{"formula": "amorphous InGaO_x (In/Ga = 1/2)", "case": "Ga atom (bonded to 5 O; to 4 O without the defect; 2.54 Å from the defect) at interstitial H (charge +1; as a hydroxyl; nearest metals Ga at 2.2 Å, Ga at 2.4 Å, Ga at 2.5 Å, In at 2.9 Å and Ga at 3.3 Å)", "xc": "r²SCAN", "remark": "such values missed their lab check; a learned potential made the glass", "⁷¹Ga NMR quadrupolar coupling parameter C_Q [MHz]": -15.4, "EFG tensor asymmetry": 0.76}
{"formula": "amorphous GaZnO_x (Ga/Zn = 5/1)", "case": "Ga atom (bonded to 5 O at 1.90 to 1.96 Å) (the lower in coupling of 2 such), defect-free, melt-quenched sample 4", "xc": "r2SCAN with semicore states", "remark": "such values missed their lab check; a learned potential made the glass", "⁷¹Ga NMR quadrupolar coupling parameter C_Q [MHz]": 5.7}
{"formula": "amorphous In-Ga oxide (In:Ga = 1:5)", "case": "Ga atom (bonded to 4 O; to 5 O without the defect; 2.31 Å from the defect) at an O vacancy with two H 4.2 and 7.2 Å away (charge +2; as one H on metal and a hydroxyl; the missing O was bonded to 3 Ga; the metals nearest to the vacant site are Ga at 1.9 Å, Ga at 2.2 Å, Ga at 2.3 Å, Ga at 3.0 Å and Ga at 3.0 Å)", "xc": "r²SCAN", "remark": "such values missed their lab check; a learned potential made the glass", "⁷¹Ga NMR quadrupolar coupling parameter C_Q [MHz]": 30.4, "EFG tensor asymmetry": 0.40}
{"formula": "amorphous GaZnO_x (Ga/Zn = 1/1)", "case": "Ga atom (bonded to 4 O at 1.80 to 1.88 Å), defect-free, melt-quenched sample 3", "xc": "r2SCAN with semicore states", "remark": "such values missed their lab check; a learned potential made the glass", "⁷¹Ga NMR quadrupolar coupling parameter C_Q [MHz]": 15.2}
{"formula": "amorphous Ga-Zn oxide (Ga:Zn = 2:1)", "case": "Ga atom (with a share of the trapped electrons; neighbours O at 1.87, 1.94 and 1.95 Å; nearest metal Zn at 2.33 Å; 5.92 Å from the defect) at interstitial H (charge -1; as a hydroxyl; nearest metals Zn at 2.3 Å, Ga at 2.4 Å, Zn at 2.9 Å, Ga at 2.9 Å and Ga at 3.1 Å)", "xc": "r²SCAN", "remark": "such values missed their lab check; a learned potential made the glass; metals trap two of the electrons; includes a lasting rearrangement of the glass", "⁷¹Ga NMR quadrupolar coupling parameter C_Q [MHz]": -25.1, "EFG tensor asymmetry": 0.17}
{"formula": "amorphous 1:4:1 indium-gallium-zinc oxide", "case": "Ga atom (bonded to 5 O at 1.90 to 1.98 Å), defect-free, melt-quenched sample 3", "xc": "LAK on r2SCAN geometries", "remark": "such values missed their lab check; a learned potential made the glass", "⁷¹Ga NMR quadrupolar coupling parameter C_Q [MHz]": 16.0}
{"formula": "Ga2O3 (amorphous)", "case": "Ga atom (bonded to 5 O; 2.91 Å from the defect) at an O vacancy holding one H (charge -1; as H on metal; the missing O was bonded to 3 Ga; nearest metals Ga at 2.0 Å, Ga at 2.0 Å, Ga at 2.6 Å, Ga at 2.7 Å and Ga at 3.0 Å)", "xc": "r²SCAN", "remark": "such values missed their lab check; a learned potential made the glass; metals trap two of the electrons", "⁷¹Ga NMR quadrupolar coupling parameter C_Q [MHz]": 12.7, "EFG tensor asymmetry": 0.80}